First-principles data

Task: estimate the LDA result for WV [Pm-3m].
Answer: volume 13.8 Å³ per atom

Task: estimate the PET-OMat-S (machine-learned potential) result for La2PtGe3 (lanthanum platinum germanide) [Pmm2].
Answer: volume 23.6 Å³ per atom

Task: estimate the PET-OMat-S (machine-learned potential) result for Cs3KAu2AsP [Pm] (-2% biaxial strain in the (001) plane).
Answer: volume 35.6 Å³ per atom

Q: What does PET-OMat-S (machine-learned potential) give for K2TlIn3Br6 (potassium thallium indium bromide) [C2]?
A: The volume is 37.9 Å³ per atom.

Q: What does HSE03 give for ordered CdS0.8Se0.2 [R3m]?
A: The volume is 26.2 Å³ per atom.

Q: What does rVV10 give for ordered In0.125Ga0.875Se0.75S0.25 [P3m1] (at 1 GPa)?
A: The volume is 24.6 Å³ per atom.

Task: estimate the PBEsol result for TiGe (titanium germanide) [P4/mmm].
Answer: volume 16.8 Å³ per atom

Q: What does SG4 give for Sb4AlNAs4 [I-4]?
A: The volume is 23.0 Å³ per atom.